DFT (r2SCAN) predicts that a nitrogen-on-oxygen substitution (NO) in Cs₃TeO₃F₃ in R3, No. 146 (sublattice concentration 1/9) has a total magnetization of the cell of 1 Bohr magnetons and a maximum spin magnetic moment on a single atom of 0.717 Bohr magnetons.
DFT (PBEsol) predicts that a (100) slab of Ti₂Ag₃ in P4/nmm, No. 129 (10.0-Å-thick slab) has a net spin moment of 0.14 μ_B/atom.
MS-PBEl predicts that NiAs-type titanium monosulfide has an electronic DOS in a window of about ±0.4 eV centered on the Fermi energy of 0.578 states/eV per atom.
DFT (r2SCAN) gives a nickel-on-magnesium substitution (NiMg) in MgY₂N in P6₃/mmc, No. 194 (sublattice concentration 1/8) a ΔE_sub of 1.06 eV.
PET-OMAD-S (machine-learned potential) gives an iridium-on-scandium substitution (IrSc) in 2H-ScCuO₂ in P6₃/mmc, No. 194 (sublattice concentration 1/8) a ΔE_sub of 8.18 eV.
DFT (LDA) predicts that the neutral nitrogen self-interstitial (Nᵢ) in Mg₃HfTi₂N₆ in C2/m, No. 12 (48-atom supercell, elemental reference states) (remark: doubtful: it includes the strain energy of another functional's geometry) has a formation enthalpy of 2.67 eV.
hybrid DFT (HSE06) predicts that a silver-on-zinc substitution (AgZn) (site 2 of 2) in Mg₄Zn₃O₇ in I4/mmm, No. 139 (6.67% Ag substitution) (remark: doubtful: a hybrid seldom loses a moment, so this one has probably kept a false state from its start) has a theoretical widest gap in the density of states around E_F of 2.396 eV, a theoretical E_LUMO − E_HOMO of 0.000 eV, a total magnetization of the cell of 0.000 Bohr magnetons and a maximum spin magnetic moment on a single atom of 0.000 Bohr magnetons.
hybrid DFT (HSE06) gives W3Sn in Pm-3n an electronic DOS in a window of about ±0.4 eV centered on the Fermi energy of 0.408 states/eV per atom.
SOGGA gives the (010) surface of MgZn2S2Se in Imm2 (11.8 Å film) an ionisation energy of 5.86 eV.
hybrid DFT (HSE06) predicts that a (101̄1) slab of RuPt in R3̄m, No. 166 (9.3-Å-thick slab) has an E_vac − E_F of 5.27 eV.
DFT (r2SCAN) gives La3GdCd12 in P-6m2 a volume of 25.4 Å3/atom.
r2SCAN+D4 gives GaAl₄As₅ in I4̄m2, No. 119 a volume of 22.6 Å3/atom.